Calculated properties

| formula | symmetry | method | remark | result |
|---|---|---|---|---|
| Sr₄SbS₂ | Cmcm, no. 63 | HSE06 | - | calculated least direct gap 0.70 eV; calculated band gap with spin-orbit coupling 0.65 eV |
| WMgO₄ | P2/c, no. 13 | r2SCAN | - | electron effective mass 2.30 m_e |
| Fe₂TiB₄ | Immm, no. 71 | r2SCAN | metallic, and in good metals electrons carry most of the heat | bulk over shear modulus 1.11; longitudinal sound speed 9.09 km/s; transverse sound speed 5.82 km/s; mean sound speed 6.39 km/s; Debye temperature 937 K; minimum lattice thermal conductivity 2.8 W/(m K) |
| Fe₅P₆TeO₂₄ | P1, no. 1 | r²SCAN+U | - | elastic constant (C45) 0.0 GPa; elastic constant (C46) -6.5 GPa; elastic constant (C56) 1.7 GPa |
| Pt₂Pd₃V | Cmmm, no. 65 | r2SCAN | - | nearest neighbours (V–Pt) 2.68 Å; nearest neighbours (Pd–Pt) 2.70 Å; nearest neighbours (Pd–Pd) 2.73 Å |
| PaIn₂PbCl₈ | P2/m, no. 10 | r²SCAN+rVV10 | - | mean Bader basin volume (Pb) 25.0 Å³; mean Bader basin volume (In) 30.8 Å³; mean Bader basin volume (Pa) 19.8 Å³; mean Bader basin volume (Cl) 32.2 Å³ |
| LaMnSb2 | P4/nmm | r²SCAN+rVV10 | - | resistivity times mean free path along worst axis 497 ×10⁻¹⁶ Ω m² |
| Pd8Sn2As | P4/mmm | r2SCAN | - | mean interband ε2 from 800 to 2500 nm 46 |
| MnCaAs₂O₇ | P2₁/c, no. 14 | r²SCAN+U | - | electron mass (at 18° from the normal to the bc plane) 0.46 m_e; electron mass (at 18° from c) 0.48 m_e; electron mass (along b) 0.51 m_e |
| C₁₂H₂₄Ba₂Cl₂N₄NiO₁₈ | P-1, no. 2 | r²SCAN+U+rVV10 shifted to the HSE06 gap | - | refractive index at 589 nm (at 31° from b) 1.55; refractive index at 589 nm (at 43° from a) 1.71; refractive index at 589 nm (at 17° from c) 1.77 |
| C₇H₈N₂O₃ | Pnma, no. 62 | r²SCAN+rVV10 | - | electrons per atom (filled shells, C 2p) 2.7; band centre from the valence band top (filled shells, C 2p) -5.72 eV; electrons per atom (filled shells, H 1s) 0.6; band centre from the valence band top (filled shells, H 1s) -6.57 eV; electrons per atom (filled shells, O 2p) 4.3; band centre from the valence band top (filled shells, O 2p) -4.53 eV |
| Sr₂Cs₂AsP | P4mm, no. 99 | r²SCAN+rVV10 shifted to the HSE06 gap | - | refractive index at long wavelengths 2.39; electronic permittivity 5.69; refractive index at 589 nm 2.81; birefringence at long wavelengths 0.024; birefringence at 589 nm 0.020; onset of direct absorption at 1 per μm 2.12 eV |
| CoYB₅O₁₀ | P2₁/c, no. 14 | r²SCAN+U | - | formation energy -2.8 eV/atom |
| CeTl₄Se₄ | C2/m, no. 12 | r²SCAN+rVV10 | - | volume 30 Å³/atom |
| PuSc₂Ba₃O₉ | P-3m1, no. 164 | r²SCAN+U | - | field gradient Vzz (Sc) 0.44 ×10²¹ V/m²; field gradient's asymmetry (Sc) 0.00; quadrupole coupling size (Sc) 2.35 MHz; highest NQR line (Sc) 0.503 MHz |
| BiIrSc | F-43m, no. 216 | r2SCAN | - | electrons per atom (filled shells, Sc 3d) 1.7; band centre from the Fermi level (filled shells, Sc 3d) -1.88 eV; electrons per atom (filled shells, Ir 5d) 8.3; band centre from the Fermi level (filled shells, Ir 5d) -2.30 eV; electrons per atom (filled shells, Bi 6s) 1.7; band centre from the Fermi level (filled shells, Bi 6s) -11.35 eV |